First-principles data

r2SCAN molecular dynamics run on rearranged amorphous InGaZnO4 with OH, then modified by replacing OH with Br (6.9 per nm²), recoil ejection of InBr from the surface, kick along the outward normal to the group InBr as a whole, which has 3 In-O and 2 In-Br bonds to the surface and whose In lies 1.83 Å below the highest atom, 1.16 nm² cell at 0 K, one trajectory after a recoil of 8.896 eV (remark: a learned potential made the glass) finished: polar ejection angle θ of InBr2 at the moment of escape = 44 degrees, parallel kinetic energy E∥ of InBr2 on clearing the surface = 0.53 eV, internal kinetic energy of InBr2 at the moment of escape = 0.22 eV, E_kin of the slab at the instant the ejected InBr2 clears the surface = 1.34 eV, largest displacement of any substrate atom when the InBr2 fragment breaks free of the surface = 1.19 Å